Calculated properties

formula & symmetry & case & theory & S (undoped, T = 300 K, τ⁻¹ ∝ DOS) [μV K⁻¹] \\
\hline
BiSb3Te6 & R3m & temperature: 300, bands: hse06 & Boltzmann transport with scattering in proportion to the density of states (r2SCAN's bands fitted to HSE06's, with spin-orbit coupling) & 148 \\